First-principles data

- Mn3Fe3Ge2 in P-6m2, -1.5% uniaxial strain along [0001]: DFT (PBEsol) average lateral strain 0.476 %
- sodium metaniobate (NaNbO₃) in R3m, -0.8% axial strain in the [0001] direction: DFT (PBEsol) average lateral strain 0.224 %